* RbLiCrO4 (P63): HSE06 calculated widest gap near the Fermi level 4.400 eV, calculated gap between filled and empty levels 4.400 eV
* SnTe (Pnma), Se atom occupying a Te lattice site (Se_Te), with 25% selenium: LDA calculated widest gap near the Fermi level 0.340 eV, calculated gap between filled and empty levels 0.340 eV; vs expt.: undoped SnTe (rock salt): band gap 0.18 eV (300 K, direct)
* Ge2N2O (Cmc21), Re atom occupying a Ge lattice site (Re_Ge), with 25% rhenium: GW (G0W0@r2SCAN) (remark: doubtful) calculated widest gap near the Fermi level 1.723 eV
* Cs2PtCl4 (P4/mmm), neutral Cs vacancy, 28-atom cell: r2SCAN+rVV10 calculated widest gap near the Fermi level 2.325 eV, calculated gap between filled and empty levels 0.000 eV
* CdLiPSe4 (I-4), Pb atom occupying a Li lattice site (Pb_Li), on 1 of 5 sublattice sites: r2SCAN calculated widest gap near the Fermi level 1.580 eV, calculated gap between filled and empty levels 0.000 eV
* WSrO4 (C2/c), Ti atom occupying a W lattice site (Ti_W), on 1 of 4 sublattice sites: r2SCAN+D3(BJ) calculated widest gap near the Fermi level 3.762 eV, calculated gap between filled and empty levels 0.858 eV
* Sr4NaB3N6 (Im-3m), neutral N vacancy (V_N), 28-site supercell: HSE06 calculated widest gap near the Fermi level 3.118 eV, calculated gap between filled and empty levels 0.000 eV, net spin moment of the cell 1 μB, largest spin moment on one atom 0.111 μB
* Cr2CdS4 (I41/amd), Sb atom occupying a Cd lattice site (Sb_Cd), on 1 of 4 sublattice sites: r2SCAN+rVV10 calculated widest gap near the Fermi level 0.421 eV, calculated gap between filled and empty levels 0.000 eV; vs expt.: undoped Cr2CdS4 (spinel, Fd-3m): optical gap 1.6 eV (300 K, approximate)